Computed values

## orthorhombic BaCaSn2O6 (space group No. 31)
DFT-r2SCAN results
computed largest spacing between adjacent energy levels near the Fermi level: 2.440 eV
computed gap between the highest occupied and lowest unoccupied levels: 2.440 eV

## hexagonal CaAuSb (10-10) surface (space group No. 186), 4.0 Å thick film
DFT-r2SCAN results
ionization potential: 3.59 eV

## Ag4Zn5Al (space group P4/mmm), (110) surface, 3.9 Å film
DFT-r2SCAN results
γ_surf: 1.00 J/m^2

## tetragonal Ti4CoZn3 (space group No. 123)
PBEsol+SOC results
computed band-gap energy: 0.00 eV

## rhombohedral ordered Sc0.25In0.75N (space group No. 160), arsenic at the nitrogen position (site 2 of 4), substitution level 1/16
DFT-PBEsol results
computed gap between the highest occupied and lowest unoccupied levels: 0.000 eV

## orthorhombic ordered Ga0.2Al0.8N (space group No. 71)
PET-OMAD-S (machine-learned potential) results
GH: 194.6 GPa
Young's modulus (Voigt–Reuss–Hill average): 466.4 GPa
νH: 0.198
longitudinal acoustic velocity (polycrystalline average): 10.35 km/s
isotropic aggregate VS: 6.351 km/s
Debye temperature ΘD from the average sound velocity: 1022 K

## rhombohedral Fe3Pt (0001) surface (space group No. 166), 5.2 Å thick film
DFT-HSE06 results
remark: doubtful: it includes the strain energy of another functional's geometry
γ_surf: 2.13 J/m^2

## trigonal CoAgAl3 (space group No. 156), gallium at the aluminum position (8-fold site), substitution level 1/18
DFT-HSE06 results
density of states within about 0.4 eV of the Fermi energy: 0.216 states/eV per atom

## orthorhombic Sc2ZrO (space group No. 65)
DFT-r2SCAN results
lattice constant a: 4.845 Å
lattice constant b: 9.114 Å
lattice constant c: 3.189 Å
theoretical density: 4.649 g/cm^3
mean nearest-neighbour distance: 2.230 Å
closest atom–atom distance: 2.166 Å

## triclinic CaZrSiGeO7 (space group No. 1)
DFT-r2SCAN results
ΔHf: -3.05 eV per atom

## wurtzite ZnSe (space group P63mc), Ta substituting for Zn, 4.17% Ta
DD-r2SCANH results
total spin moment ms of the cell: 3 μ_B

## hexagonal MgCu2 (10-10) surface (space group No. 194), 12.8 Å thick film
DFT-PBEsol results
workfunction: 3.84 eV

## ScHfIr2 (space group P4/mmm), Fe substituting for Ir, 1 in 16
DFT-r2SCAN results
lattice constant a: 3.135 Å
lattice constant c: 6.903 Å
average of the 14 shortest interatomic distances from the doping site: 2.969 Å
volumetric strain based on volume per atom: -0.473 %

## tetragonal LaTi2Ga4 (101) surface (space group No. 139), 12.7 Å thick film
DFT (LDA) results
remark: doubtful: it includes the strain energy of another functional's geometry
γ_surf: 1.45 J/m^2

## cubic Ti4Co7Ge6 (space group No. 229), zinc at the germanium position, substitution level 1/12
DFT-r2SCAN results
substitution energy E_sub: 0.71 eV

## MgSn4ZnO6, neutral zinc-on-tin antisite defect (site 2 of 4) in a sheet, simulation box of 36 atoms
DFT (LDA) results
remark: doubtful
conduction band minimum below the vacuum level: 2.56 eV